BaAlBO3F2 in P63/m, at 4 GPa / PBEsol / effective mass of electrons 0.45 m0
Nb<sub>3</sub>WCo<sub>2</sub>Si<sub>4</sub> in No. 5 / PBEsol / min. optical phonon freq. at Γ (imag. as negative) 97.60 1/cm
Ti5WRu4 in P4/mmm / LDA / density of states N(E) averaged over approximately E<sub>F</sub> ± 0.2 eV 0.480 states/eV per atom
Mn3S2Te in P63mc, on the lattice of Mg3S2Te / PBEsol / density of states N(E) averaged over approximately E<sub>F</sub> ± 0.4 eV 0.607 states/eV per atom / spin polarization near the Fermi level -77.51 % / largest local magnetic moment (spin contribution) 4.199 μ_B
Ag<sub>3</sub>CuIn<sub>2</sub> in No. 38 / AM05 (remark: doubtful: it includes the strain energy of another functional's geometry) / E<sub>form</sub> 0.0 eV atom⁻¹
GdScO<sub>3</sub> in No. 194 / MACE-MPA-0 (machine-learned potential) / E<sub>form</sub> -3.6 eV atom⁻¹
Sr<sub>2</sub>HfNiO<sub>6</sub> in No. 123, under biaxial strain of -2.25% in the (110) plane, other dimensions fixed / LDA / spin polarization near the Fermi level -7.58 % / largest local magnetic moment (spin contribution) 0.052 μ_B
C<sub>12</sub>H<sub>10</sub>Cl<sub>2</sub>ZnN<sub>2</sub>O<sub>4</sub> in No. 2, ε_[100] = +1.5%, uniaxial / HSE06+D3 / calculated direct band gap 3.994 eV / elastic strain energy 0.121 meV/atom / tension-positive uniaxial stress 0.424 GPa